First-principles data

Task: estimate the DD-r²SCAN result for a Zr interstitial in diamond cubic Si [Fd-3m, No. 227] (energetically preferred configuration in each charge state) (remark: the spin is unsure).
Answer: isotropic principal value of the elastic dipole (positive if it expands the crystal) (charge +1, Fermi level at the valence band top) 10.0 eV

Task: estimate the r²SCAN result for a Ni interstitial in 4H-SiC (in the most stable geometry along its diffusion pathway) (remark: not checked against measurements).
Answer: isotropic principal value of the elastic dipole (positive if it expands the crystal) (charge 0) 12.2 eV

Task: estimate the RPBE result for W on Ni's site in B2 NiAl [Pm-3m] (remark: not checked against measurements).
Answer: isotropic principal value of the elastic dipole (positive if it expands the crystal) 8.3 eV